DFT results

At the LAK on r2SCAN geometries level, an O atom (bonded to 1 In, 1 Ga and 1 Zn at 1.83 to 2.10 Å) in amorphous InGaZnO4 of low density (4.75 g/cm³) (defect-free, quenched sample 4) (remark: such values missed their lab check; a learned potential made the glass) shows a quadrupole coupling C_Q of ¹⁷O of 5.08 MHz.
At the HSE06 on r2SCAN geometries level, an O atom (bonded to 2 In and 2 Zn at 1.96 to 2.23 Å) in amorphous InGaZnO_x (In/Ga/Zn molar ratio 3/1/2) (quenched sample no. 3, free of defects) (remark: such values missed their lab check; a learned potential made the glass) shows a quadrupole coupling C_Q of ¹⁷O of -2.05 MHz.
At the HSE06 on r2SCAN geometries level, an O atom (bonded to 2 In and 1 Ga; 3.05 Å from the defect) at interstitial H (charge -1; as H on metal; nearest metals Zn at 1.6 Å, In at 2.0 Å, In at 3.3 Å, Ga at 3.4 Å and In at 3.6 Å) in amorphous InGaZnO_x (In/Ga/Zn molar ratio 2/2/1) (remark: such values missed their lab check; a learned potential made the glass; usually not the lowest form at this charge; includes a lasting rearrangement of the glass) shows a quadrupole coupling C_Q of ¹⁷O of 6.28 MHz.
According to LAK on r2SCAN geometries, an O atom (neighbours Ga at 1.82 Å (which has 4 O), Ga at 2.05 Å (5 O), In at 2.19 Å (5 O); 2.48 Å from the defect) at an O vacancy holding one H (charge -1; as H on metal; the missing O was bonded to 1 In and 2 Ga; nearest metals In at 1.5 Å, Ga at 1.7 Å, Ga at 2.7 Å, Ga at 3.5 Å and In at 3.7 Å) in indium gallium oxide (amorphous, 1 In per 1 Ga) (remark: such values missed their lab check; a learned potential made the glass; metals trap two of the electrons, and in HSE06 such forms are almost never as stable as charge +1) has a quadrupole coupling C_Q of ¹⁷O of 5.40 MHz and a field-gradient asymmetry η of 0.10.